Calculated properties

Calculations on a shorted capacitor of wurtzite AlN (0001) between SrO-ended SrRuO3(001) electrodes (8 cation planes thick, cubic perovskite SrRuO3 strained to fit the film, abrupt single-domain model, at the interface that the polarization points toward) with r2SCAN+rVV10 (remark: not checked against measurements; an electrode reconstructed) yield an areal density of contacts from the film's Al to the electrode's O of 8.0 per nm², a shortest length of contacts from the film's Al to the electrode's O of 1.73 Å, a mean length of contacts from the film's Al to the electrode's O of 1.78 Å, an areal density of contacts from the film's Al to the electrode's Sr of 16.0 per nm², a shortest length of contacts from the film's Al to the electrode's Sr of 3.24 Å and a mean length of contacts from the film's Al to the electrode's Sr of 3.46 Å.